Formula & System & Theory & Remark & Result \\
\hline
dissociation of adsorbed CH$_3$CH$_2$OH into adsorbed CH$_2$CH$_2$OH and H on (CH$_3$)$_3$CN-precovered Mo(110) (2.9 (CH$_3$)$_3$CN per nm²) & surface cell area 1.75 nm² & optB88-vdW//rev-vdW-DF2 & the same calculation in rev-vdW-DF2 missed its lab check on clean surfaces' barriers & E$_{TS}$ − E$_{IS}$, with the adsorbed reactant as initial state 1.08 eV; E$_a$,rev (from separately adsorbed products) 1.28 eV; transition-state energy referenced to the vapour-phase reactant 0.36 eV \\
reaction Co(tmeda)Cl2* → Co(CH3N(CH2)CH2CH2N(CH3)CH3)Cl2* + H* on Si-terminated CoSi2(111) precovered with 8.1 Cl per nm² & 1.49 nm² cell, tmeda: tetramethylethylenediamine & optB88-vdW//rev-vdW-DF2 & the same calculation in rev-vdW-DF2 missed its lab check on clean surfaces' barriers; the surface itself rearranges; the barrier may be far too high, as the path may not begin at the reactant's lowest pose & E$_{TS}$ − E$_{IS}$, with the adsorbed reactant as initial state 2.47 eV \\
transfer of CH$_3$O from adsorbed Hf(CH$_3$O) to the Hf/N-terminated HfN(100) surface, leaving Hf* & - & rev-vdW-DF2 & this method missed its lab check & E$_{TS}$ − E$_{IS}$, with the adsorbed reactant as initial state 1.35 eV \\
reaction Ir(MeCp)(cod)* → Ir(MeCp)* + cod* on Ir(211) precovered with 5.5 H per nm² & 1.82 nm² cell, cod: 1,5-cyclooctadiene & rev-vdW-DF2 & this method missed its lab check on clean surfaces' barriers; an adsorbate's ring lies on the surface, and has nearly left its metal; the barrier may be far too high, as the path may not begin at the reactant's lowest pose; a lower path may have been missed & E$_{TS}$ − E$_{IS}$, with the adsorbed reactant as initial state 0.85 eV \\